Calculated properties

PBEsol ΔSCF on r2SCAN+rVV10 geometries predicts that a surface Ta atom (bonded to 10 Ta, and to N and 2 F of the adsorbate; 0.2 Å above the adsorbate-free surface's top heavy atom) beside reacted NF3 (split into N (on Ta) and 3 × F (on Ta)) on bare Ta(110) (coverage 0.81 per nm²) (remark: its lab check passed, but had no case like this; other products may be lower) has a Ta 4f7/2 binding energy (referenced to the Fermi level, calibrated to one measured line) of 22.67 eV and a ΔE_B(Ta 4f7/2) relative to the substrate line of 1.10 eV. PBEsol ΔSCF on r2SCAN+rVV10 geometries gives a surface Ta atom (bonded to H and 5 N; 0.6 Å below the adsorbate-free surface's top heavy atom; one of 3 alike) beside intact adsorbed SiH3(NiPr2) on clean, distorted cubic TaN(100) surface (coverage 0.65 per nm²) (remark: its lab check passed, but had no case like this; the thin slab distorts; the surface is metastable, as it has a lower form; the slab is probably too thin, so it may be 0.4 eV off; its calibration, in a metal, may not carry over; at best metastable, as a reacted form is lower) a Ta 4f7/2 binding energy (referenced to the Fermi level, calibrated to one measured line) of 23.58 eV.